DFT results

compound & system & theory & remark & ¹⁷O quadrupole coupling constant (C_Q) [MHz] \\
\hline
amorphous In-Ga-Zn oxide (In:Ga:Zn = 3:2:1) & O atom (bonded to 3 In and 1 Zn; 2.49 Å from the defect) at an O vacancy (charge 0; the missing O was bonded to 4 In; nearest metals In at 1.7 Å, In at 2.1 Å, In at 2.1 Å, In at 2.3 Å and Ga at 3.3 Å) & HSE06 on r²SCAN geometries & such values missed their lab check; a learned potential made the glass & 4.32 \\